Compound	Symmetry	Method	Result
CaThB4C4	P4/m	r2SCAN	resistivity at 300 K of a square wire 8 nm wide in r2SCAN 69.6 μΩ cm
Sc2Mg2HgCd3	R3m, no. 160	r2SCAN	resistivity at 300 K of a square wire 8 nm wide in r2SCAN 31.3 μΩ cm
HfTi2Os3	P4/mmm, no. 123	r2SCAN	resistivity at 300 K of a square wire 8 nm wide in r2SCAN 26.7 μΩ cm
CuSiP2	I-42d, no. 122	r2SCAN	resistivity at 300 K of a square wire 8 nm wide in r2SCAN 55.7 μΩ cm
ZrCuSi2	P4/nmm, no. 129	r2SCAN	resistivity at 300 K of a square wire 8 nm wide in r2SCAN 36.6 μΩ cm
LuPd2Pt	P4/mmm	r2SCAN	resistivity at 300 K of a square wire 8 nm wide in r2SCAN 15.3 μΩ cm
LaRu2Si2	I4/mmm	r2SCAN	resistivity at 300 K of a square wire 8 nm wide in r2SCAN 20.6 μΩ cm
TiAl2	I41/amd	r2SCAN	resistivity at 300 K of a square wire 8 nm wide in r2SCAN 32.4 μΩ cm; thermal conductivity of the electrons at 300 K 44 W/(m K)
LaMgSiB3	P4/mmm, no. 123	r2SCAN	resistivity at 300 K of a square wire 8 nm wide in r2SCAN 45.6 μΩ cm
Y2AsTe	P63/mmc	r2SCAN	resistivity at 300 K of a square wire 8 nm wide in r2SCAN 32.7 μΩ cm
MgNiAl2	Cmcm, no. 63	r2SCAN	resistivity at 300 K of a square wire 8 nm wide in r2SCAN 16.6 μΩ cm
ThBeSi	P6_3/mmc, no. 194	r2SCAN	resistivity at 300 K of a square wire 8 nm wide in r2SCAN 41.9 μΩ cm
Y2CCl	R-3m, no. 166	r2SCAN	resistivity at 300 K of a square wire 8 nm wide in r2SCAN 40.8 μΩ cm
La2Ni2I	P2_1/m, no. 11	r2SCAN	resistivity at 300 K of a square wire 8 nm wide in r2SCAN 121.7 μΩ cm
Ba2NiRhN2	Pmmm	r2SCAN	resistivity at 300 K of a square wire 8 nm wide in r2SCAN 8.0 μΩ cm
LaCu4Ga	Cmmm	r2SCAN	resistivity at 300 K of a square wire 8 nm wide in r2SCAN 26.1 μΩ cm